compound & system & method & remark & result \\
\hline
hexagonal lanthanum oxide & Y–Si complex (YLa–SiLa), charge 0, spin 1/2, about Cs symmetry, nucleus: La with 7 O at 2.37 to 2.83 Å, 5.2 Å from the atom with the most spin & HSE06 & this charge is never the stable one; the isotropic part lacks core polarization & smallest-magnitude principal value of the ¹³⁹La hyperfine tensor -1.47 MHz; lanthanum-139 principal hyperfine constant A2 (second largest in magnitude) -10.5 MHz; eigenvalue of the ¹³⁹La hyperfine interaction tensor with the largest absolute value -12.0 MHz \\
fluorinated monoclinic HfO2(-111), with 18.3 F per nm² & one impact of a neutral 50 eV Ar atom, incident along the normal, aimed at a point 0.1 Å from the highest Hf atom, on a line that passes 0.54 Å from F 1.8 Å above the top and 0.10 Å from Hf at the top, slab at 0 K & RPBE on r2SCAN geometries & not checked against measurements; one trajectory, not a mean & post-impact energy of the relaxed slab and all species leaving it, kinetic energy excluded, with respect to the original slab and the isolated projectile 7.28 eV \\
hydroxyl-terminated α-Al2O3(0001) at a bridging OH coverage of 15.3 nm⁻² & N atom (in C4H13AlNO; bonded to 3 C and Al) of the adsorbed product of the step O-AlH2(NEtMe2)* + H2O → O-AlH(OH)(NEtMe2)* + H2 (earlier: AlH3(NEtMe2) binds at O-H and loses H as H2), surface coverage 0.73 nm⁻² & r2SCAN ΔSCF on r2SCAN+rVV10 geometries & not checked against measurements; the product may have lower forms & core-level N 1s binding-energy shift (relative to N bonded to 3 C and Al in gaseous AlH3(NEtMe2)) -2.17 eV; initial-state part of the N 1s shift (relative to N bonded to 3 C and Al in gaseous AlH3(NEtMe2)) -1.33 eV; final-state (screening) part of the N 1s shift (relative to N bonded to 3 C and Al in gaseous AlH3(NEtMe2)) -0.84 eV \\
m-zirconia & Ga–C complex (GaZr–CO), net charge +1, at the O lattice position having 3 Zr atoms 2.05 to 2.16 Å away & r²SCAN & - & O Bader charge (one atom, 4.1 Å from the defect center) -1.31 e; O Bader charge (one atom, 5.0 Å from the defect center) -1.34 e \\